First-principles data

| compound | symmetry | theory | result |
|---|---|---|---|
| Pt5Se4 | P21/c | r2SCAN | elastic constant (C46) 0.3 GPa |
| Sc₃RuSi₃ | Pnma | r2SCAN | elastic constant (C11) 230 GPa; elastic constant (C12) 75.8 GPa; elastic constant (C13) 80.9 GPa; elastic constant (C22) 190 GPa; elastic constant (C23) 99.6 GPa; elastic constant (C33) 217 GPa |
| Ba₂GeSe₂S₂ | P2₁/m | r2SCAN+rVV10 | elastic constant (C46) -2.2 GPa |
| CaLa₃Si₈ | P-4m2 | r2SCAN | elastic constant (C11) 115 GPa; elastic constant (C12) 38.3 GPa; elastic constant (C13) 57.6 GPa; elastic constant (C33) 177 GPa; elastic constant (C44) 46.6 GPa; elastic constant (C66) 42.1 GPa |